We ran HSE06 on r²SCAN geometries on a Ga atom (bonded to 4 O; 2.62 Å from the defect) at an O vacancy with one H 2.1 Å away (charge -1; as H on metal; the missing O was bonded to 2 In and 1 Ga; the metals nearest to the vacant site are Ga at 1.6 Å, In at 2.0 Å, In at 2.2 Å, In at 3.7 Å and Ga at 3.7 Å) in amorphous In-Ga-O with In:Ga = 1:1 (remark: such values missed their lab check; a learned potential made the glass; it may ionize in a larger cell; metals trap two of the electrons, and in HSE06 such forms are almost never as stable as charge +1) and found that its ⁷¹Ga NMR quadrupolar coupling parameter C_Q is -20.3 MHz.
We ran HISS on a defect pair of a phosphorus substitutional on silicon and a magnesium substitutional on silicon in quartz (silica) (space group P3221, trigonal) (total spin moment of 1 μB in the -2 charge state and 0 μB in the -3 charge state) (remark: one charge is never the lowest (negative U); the pair isn't bound at some charges; an unsure charge correction; one vibration describes it poorly; such values missed their lab check) and found that its Huang–Rhys factor in charge state -2, starting from the geometry of charge state -3 is 60, its effective vibrational energy ħΩ of the charge -2 state along the -2/-3 configuration coordinate is 49 meV, its Huang–Rhys factor in charge state -3, starting from the geometry of charge state -2 is 48, its effective vibrational energy ħΩ of the charge -3 state along the -2/-3 configuration coordinate is 60 meV and its PL FWHM (0 K, hole capture, initial charge -3) is 0.54 eV.
When an O vacancy near the interface of amorphous HfO2 on amorphous SiO2 (model 2) (5.3 Å into the amorphous SiO2 from interface 1, total charge 0, reaction: Si-Si + a free H atom → Si• + H-Si, or a bridge of H) is calculated with HSE06 + transition-state theory with a kT/h prefactor (remark: one path at one site in one model; not checked against measurements), the decadic logarithm of the ZPVE-corrected rate constant of the reverse reaction in s⁻¹ at 125 °C is -7.2 and the decadic logarithm of the ZPVE-corrected rate constant of the reverse reaction in s⁻¹ at 400 °C is 1.2.
We ran PBEsol ΔSCF on HSE06 geometries on an Al atom (bonded to 3 N at 1.86 to 1.90 Å and 1 Se at 2.38 Å; bonded to the added Se; 1.0 Å into the Al0.25Ga0.75N from the interface at the metal face (0001) of Al0.25Ga0.75N) at an N dangling bond (backed by two Si and one Al) with Se in place of the N (charge +2; 1.4 Å into the amorphous Si3N4 from the interface at the metal face (0001) of Al0.25Ga0.75N) in a stack of Si3N4/Al0.25Ga0.75N (polar faces) (remark: atoms' shifts narrowly missed their lab check; one small model of the interface; includes a wider rearrangement of the stack; its carriers may lie in a trap of the stack's own; a bond of the stack has broken; the frozen core made Al's shifts 12% off in test molecules) and found that its XPS binding-energy shift of Al 2p from the same atom's defect-free value is 0.35 eV, its Al 2p chemical shift due to initial-state effects, relative to the same atom in the defect-free system is 0.50 eV and its final-state component of the Al 2p CLS vs. the same atom in the defect-free cell is -0.15 eV.
When the reaction CCTBA → CO* + C11H10Co2O5* (dissociative adsorption) on bare HfO2(-111) in the monoclinic phase (1.31 nm² surface cell) is calculated with r²SCAN+rVV10 (remark: not checked against measurements; a more strongly bound state lies off this path), the adsorption energy before reaction, E(adsorbed) − E(separated) is -1.21 eV.
We ran PBEsol on HSE06 geometries on a defect pair of interstitial carbon and a sulfur substitutional on carbon in 4H-silicon carbide (4H polytype, charge +1, spin 1/2, on the hexagonal site of C, about C1 symmetry, nucleus: S with 4 Si at 2.14 to 2.20 Å, part of the defect, 2.68 Å from the atom with the most spin) (remark: the isotropic part lacks core polarization) and found that its isotropic hyperfine parameter a for ³³S is 25.3 MHz and its ³³S axial hyperfine coupling constant b (where A∥ = a + 2b) is 1.85 MHz.
We ran LC-ωPBE-D3(BJ)/SMD//B3LYP-D4 on HF-induced Ge-Ge bond breaking in Ge(GeH3)(OH)F-GeH3 (a germanium cluster model) in water (3 additional explicit waters, etchant concentration 1 mol/L, associative mechanism, alternative to the lowest-energy path located) (remark: this method missed its lab check; ωB97M-V's barriers for Ge and SiGe are far above those from measured etch rates) and found that its Δ‡G at 25 °C (greatest increase from the reactants or any preceding local minimum) is 160.2 kJ mol⁻¹.
We ran r²SCAN with semicore states on an In atom (bonded to 5 O at 2.12 to 2.34 Å) in amorphous In-Zn oxide (In:Zn = 1:2) (defect-free, quenched sample 7) (remark: such values missed their lab check, which had only other elements; a learned potential made the glass) and found that its ¹¹⁵In nuclear quadrupole coupling constant (C_Q) is 260 MHz.
We ran HISS + transition-state theory with r²SCAN prefactors on interstitial H in amorphous Ga-Zn oxide (Ga:Zn = 1:5) (150-atom sample no. 2) (remark: a learned potential made the glass; the activation energy is too high, to judge by measurements) and found that its activation energy Ea for diffusion of the defect with charge +1 between 100 and 400 °C is 1.69 eV and its base-10 logarithm of the diffusivity prefactor D0 in cm²/s in the +1 charge state, 100–400 °C is -0.3.
We ran RPBE on C diffusion along the coincidence interface of W(001) with TiN(001) (8:9 coincidence cell, rotation angle 45°, TiN strained by -0.2% and -0.2%) (remark: the same calculation in r2SCAN missed its lab check; an idealized interface) and found that its Q along [010] (formation + migration) is 1.81 eV, its Q along [-100] (formation + migration) is 1.81 eV, its activation energy difference relative to bulk diffusion, along the easiest direction is 0.33 eV and its activation energy in the easiest direction minus the bulk value, plus the segregation energy is -2.13 eV.
We ran DD-PBE0 on HSE06 geometries on a defect pair of a boron monovacancy and a carbon substitutional on boron in h-boron nitride (at the measured lattice, charge 0, spin 1, about Cs symmetry, nucleus: N with 1 C at 1.30 Å and 1 B at 1.45 Å, 2.77 Å from the atom with the most spin) (remark: not fully relaxed) and found that its isotropic ¹⁴N hfcc is 37.3 MHz, its dipolar hyperfine coupling T of ¹⁴N (A∥ = A_iso + 2T) is 5.41 MHz, its ¹⁴N nuclear quadrupole coupling constant is -2.52 MHz and its ∫(ρ↑ − ρ↓) dV over the atom's Voronoi cell is 0.212 electrons.
We ran r²SCAN with semicore states on the 102 O atoms in amorphous In-Ga-Zn-O (In:Ga:Zn = 2:3:1) (quenched sample no. 5, free of defects) (remark: such values missed their lab check; a learned potential made the glass) and found that its mean absolute ¹⁷O NQCC (C_Q) over all O nuclei is 3.96 MHz, its magnitude of the ¹⁷O quadrupole coupling constant C_Q averaged over the 59 atoms with 3 metal nearest neighbors is 4.89 MHz and its magnitude of the ¹⁷O quadrupole coupling constant C_Q averaged over the 41 atoms with 4 metal nearest neighbors is 2.57 MHz.